DFT results

Q: What does r2SCAN+rVV10 give for Ca₄Sb₂Te [I4̄2d]?
A: The magnetic moment is 0.0 μB/atom.

Task: estimate the optB86b-vdW result for Li6CaTe4 [P42/nmc].
Answer: magnetic moment 0.0 μB/atom

Task: estimate the r2SCAN+rVV10 result for Ba₂CaTe₃ [P3̄m1].
Answer: magnetic moment 0.0 μB/atom

Q: What does r²SCAN give for NaRu₅Zn₂Al₂As [P4/nmm] (remark: the magnetic order is undecided)?
A: The magnetic moment is 0.0 μB/atom.

Task: estimate the r2SCAN+U result for Bi₂Mg₆O₉ [P1̄].
Answer: magnetic moment 0.0 μB/atom

Task: estimate the r²SCAN result for CaYNi4 [F-43m].
Answer: magnetic moment 0.1 μB/atom

Q: What does r²SCAN give for AlNb₂N₃ [P6₃/mmc]?
A: The magnetic moment is 0.0 μB/atom.

Task: estimate the r2SCAN+rVV10 result for NaYSnO₄ [Pnma].
Answer: magnetic moment 0.0 μB/atom

Task: estimate the r2SCANh result for TlLa₁₅In₁₅IrO₄₈ [P1].
Answer: magnetic moment 0.0 μB/atom

Task: estimate the optB86b-vdW result for ZrSe₂ [Fd3̄m].
Answer: magnetic moment 0.0 μB/atom

Task: estimate the r²SCAN result for Y₂ZrSi₂ [P4/mbm].
Answer: magnetic moment 0.0 μB/atom

Q: What does r²SCAN give for alpha-Al₂O₃?
A: The magnetic moment is 0.0 μB/atom.

Q: What does r²SCAN give for alpha-cristobalite GeO₂ [P4₁2₁2]?
A: The magnetic moment is 0.0 μB/atom.

Q: What does HSE give for RaMo₆O₁₂ [C2/m] (remark: the magnetic order is undecided)?
A: The magnetic moment is 0.0 μB/atom.

Task: estimate the r²SCAN result for Hf₂Nb₃Si₄ [Pnma].
Answer: magnetic moment 0.0 μB/atom

Q: What does r²SCAN give for antiperovskite Co₃AlC?
A: The magnetic moment is 0.6 μB/atom.